r2SCAN+rVV10//rev-vdW-DF2 run on reaction IrCp(CO)2* → IrCp(CO)* + CO* on Ir(111) precovered with 3.7 NH per nm², 1.61 nm² cell (remark: the same calculation in rev-vdW-DF2 missed its lab check on clean surfaces' barriers; the layer has a lower arrangement that the search missed; the search may have missed a lower arrangement of the layer) finished: transition-state level on the energy profile, with the gas-phase reactant as zero = -2.97 eV